Calculated properties

Task: estimate the MEAM (force field) result for Fe3Al2 (Fdd2) (remark: without LO-TO splitting).
Answer: ω_max(Γ) 332 1/cm

Q: What does r2SCAN give for a Mn_Ge center (site 1 of 3) in IrGe₄ (P3₁21, #152) (1 in 24)?
A: The density of states within about 0.4 eV of the Fermi energy is 0.240 states/eV per atom, the degree of spin polarisation around EF is 5.49 %, the total magnetic moment per cell is 4.112 Bohr magnetons and the largest on-site spin moment is 4.115 Bohr magnetons.

Q: What does PBEsol give for a (0 0 1)-oriented NbWMo₂C₂ surface (P2₁, #4) (18.2 Å film)?
A: The density of states within about 0.2 eV of the Fermi energy is 0.616 states/eV per atom.

Task: estimate the PBEsol result for a (0 1 0)-oriented cobalt sulfarsenide surface (Pmn2₁, #31) (18.1 Å film).
Answer: work function 4.63 eV

Q: What does rev-vdW-DF2 give for a (100)-oriented film of Sc₂Se (about 7 Å thick)?
A: The work function is 3.57 eV.

Q: What does HSEsol+SOC give for the (10-10) surface of Sr2Cu3Al6 (P-62m) (13.4 Å film)?
A: The calculated bandgap is 0.00 eV.

Task: estimate the N12 result for a (1 1 0)-oriented YRhSb surface (F4̄3m, #216) (4.6 Å film).
Answer: surface energy γ 1.06 J/m²

In the lab, undoped C (diamond, Fd-3m) shows a band gap of 5.4 eV (300 K).
Q: What does HSE12s give for a S_C center in rhombohedral graphite (carbon) (R3̄m, #166) (1 in 50)?
A: The calculated width of the largest electronic gap close to EF is 0.514 eV and the calculated electronic gap between occupied and empty levels is 0.514 eV.

Q: What does PBEsol give for Hf₆TiN₇ (I4/mmm, #139)?
A: The formation energy per atom is -1.87 eV/atom.

Q: What does PBEsol give for Ta9Nb2 (C2/m)?
A: The minimum optical phonon frequency ω_min at the Γ point (imaginary modes negative) is 64.14 1/cm.

Task: estimate the HSE06 result for Mg3WO6 (P21/c).
Answer: smallest interatomic separation 1.891 angstrom

Q: What does HSE06 give for BaRuO₄ (I4₁/a, #88) (remark: not the ground state; doubtful: it includes the strain energy of another functional's geometry)?
A: The formation energy per atom is -1.66 eV/atom.